With r2SCAN+rVV10, we obtain for MnCr₂Te₄ in Fd3̄m a net magnetization of 1.6 Bohr magnetons per atom. When Y2Ti2O7 (Fd-3m) is measured, the density is 5030 kg/m³, or 5.03 g/cm³. With DFT-PBEsol, we obtain for Y₂Ti₂O₇ in C2/m a crystallographic density Dx of 4.00 g cm⁻³ and an E_hull (compound itself excluded from the hull) of 45 meV atom⁻¹.